Calculated properties

Crystal & Case & Functional & Remark & ¹¹⁹Sn isotropic hyperfine parameter [MHz] & ¹¹⁹Sn dipolar hyperfine coupling T (A∥ = a$_{iso}$ + 2T) [MHz] \\
\hline
cassiterite (SnO$_2$) & point defect $\mathrm{Al_{Sn}}$, charge +1, spin 1, about C1 symmetry, nucleus: Sn with 6 O at 2.03 to 2.23 Å, 2.23 Å from the atom with the most spin & DD-PBE0 on HSE06 geometries & the isotropic part lacks core polarization & 50.5 & 2.82 \\